Calculations on NaCl-type SmO (at 12 GPa) with SevenNet-l3i5 (machine-learned potential) (remark: without LO-TO splitting) yield a top zone-centre optical mode of 316 cm-1.
Calculations on Mg3SSeTe (space group P3m1) with GGA-PBE yield an average volume per atom of 27.9 Å3/atom.